First-principles data

Within rev-vdW-DF2, the band of the twist of CH2 bonded to two C (mixed with the rock of CH2 bonded to C and N; the lower in wavenumber of 2 such; one mode per cell) at the reacting site after the step O-H* + SiMe3(NC4H8) → O-SiMe2(NC4H8)* + CH4 on α-cristobalite SiO2(101) slab bearing 4.9 single silanols (≡Si-OH) per square nanometer of surface (A_cell = 1.6 nm²) (remark: not checked against measurements; the product may have lower forms) is found to have an infrared band strength per cell for out-of-plane polarisation of 0.2 km/mol.